Simulation summary

1. rhombohedral WY3Tl3O12 (R3): DFT-HSE06 computed band gap 3.33 eV
2. tetragonal BiZrPa (I4/mmm): DFT-PBEsol computed band gap 0.00 eV
3. La7BiO12 (R-3): DFT-HSE06 computed band gap 4.00 eV
4. orthorhombic AlLa12Ge8Si3 (Amm2): DFT-HSE06 computed band gap 0.00 eV
5. SrSO4 (P21/c): DFT-HSE06 computed band gap 8.02 eV
6. tetragonal AlAgLiBS4 (I-4): DFT-HSE06 computed band gap 3.73 eV
7. hexagonal Al12Ru4Y3 (P63/mmc): DFT-r2SCAN computed band gap 0.00 eV
8. monoclinic MnNi5O6 (C2/m): r²SCAN+U computed band gap 2.60 eV
9. monoclinic GaCuRbSb2O8 (Pm): DFT-HSE06 computed band gap 2.77 eV
10. orthorhombic Rb2GeO3 (Cmc21), without spin polarization: DFT-HSE06 computed band gap 4.60 eV
11. tetragonal Cu2Se (P4212): DFT-HSE06 computed band gap 0.17 eV; vs expt.: Cu2Se (phase not stated): band gap 1.2 eV (298 K, direct)
12. cubic Sr3PI3 (I4132): DFT-HSE06 computed band gap 2.79 eV
13. Y2TeO6 (P42/mnm): DFT-HSE06 computed band gap 4.82 eV
14. orthorhombic AlPt6U (Cmmm): DFT-r2SCAN computed band gap 0.00 eV
15. tetragonal AgBaTeF (P4/nmm): DFT-HSE06 computed band gap 2.52 eV
16. TlIn4Al5F30 (P-1): DFT-HSE06 computed band gap 6.04 eV